Computed values

* NbFe4Ga (F-43m): DFT (r2SCAN) elastic constant (C11) 249 GPa, elastic constant (C12) 114 GPa, elastic constant (C44) 104 GPa
* ZnInVCl6 (C2, No. 5): r2SCAN+U+rVV10 energy above hull 106 meV/atom, density 3.17 g/cm³
* K2BiGaI6 (R3, No. 146): r2SCAN+rVV10 mean Bader charge (K) 0.85 e, mean Bader charge (Bi) 1.17 e, mean Bader charge (Ga) 0.59 e, mean Bader charge (I) -0.58 e
* Sc4ZrIn3 (I4/mmm, No. 139): DFT (r2SCAN) states at the Fermi level per eV per atom of its element (Sc 3d) 1.04, states at the Fermi level per eV per atom of its element (Zr 4d) 1.05, states at the Fermi level per eV per atom of its element (In 5s) 0.019, states at the Fermi level per eV per atom of its element (In 5p) 0.29
* Cu3Ag (Cmcm): DFT (r2SCAN) interband ε2 (3 eV) 6.1, interband ε2 (5 eV) 5.1
* CaPdAg3 (P2_1/m, No. 11): DFT (r2SCAN) quadrupole coupling size (Pd) 59.3 MHz, highest NQR line (Pd) 16.9 MHz
* FeCu2Zn (P4mm, No. 99): DFT (r2SCAN) reflectance (450 nm) 49 %, reflectance (550 nm) 53 %, reflectance (633 nm) 62 %, reflectance (650 nm) 64 %
* Ag3SnSb (P21/m): DFT (r2SCAN) interband ε2 (0.5 eV) 98, interband ε2 (0.75 eV) 65, interband ε2 (1 eV) 48, interband ε2 (1.25 eV) 39, interband ε2 (1.5 eV) 29, interband ε2 (2 eV) 18
* LaAg2In (P6_3/mmc, No. 194): DFT (r2SCAN) plasma frequency 4.07 eV, rms Fermi velocity 4.52 ×10⁵ m/s, resistivity times mean free path 15.1 ×10⁻¹⁶ Ω m², lowest plasma frequency 3.44 eV, highest plasma frequency 4.35 eV, resistivity times mean free path along best axis 13.9 ×10⁻¹⁶ Ω m²
* Fr2KNiF6 (I4/mmm, No. 139): r2SCAN+U formation energy -2.63 eV/atom
* Zn2SiO4 (I-42m, No. 121): DFT (r2SCAN) mean electron effective mass 0.38 m_e
* LaY4S6 (Cmcm, No. 63): hybrid DFT (HSE06) theoretical band gap 0.00 eV
* W2NI8 (P-1, No. 2): r2SCAN+U+rVV10 mean Bader charge (W) 1.67 e, mean Bader charge (N) -1.09 e, mean Bader charge (I) -0.28 e
* Rb3IrO4 (I4/mmm, No. 139): r2SCAN shifted to the HSE06 gap theoretical onset above band gap 0.20 eV, onset of direct absorption at 10 per μm 2.77 eV, direct absorption at 589 nm 1.0 per μm, efficiency of an ideal solar cell 0.5 μm thick by direct absorption 12.5 %
* Li3CaCoN3 (R-3, No. 148): DFT (r2SCAN) plasma frequency 1.55 eV, rms Fermi velocity 1.69 ×10⁵ m/s, resistivity times mean free path 38.0 ×10⁻¹⁶ Ω m², lowest plasma frequency 0.52 eV, highest plasma frequency 1.86 eV, resistivity times mean free path along best axis 26.9 ×10⁻¹⁶ Ω m²
* NpRhIr2B2 (Cmmm, No. 65): DFT (r2SCAN) plasma frequency 3.93 eV, rms Fermi velocity 4.46 ×10⁵ m/s, resistivity times mean free path 15.3 ×10⁻¹⁶ Ω m², lowest plasma frequency 2.70 eV, highest plasma frequency 5.28 eV, resistivity times mean free path along best axis 8.67 ×10⁻¹⁶ Ω m²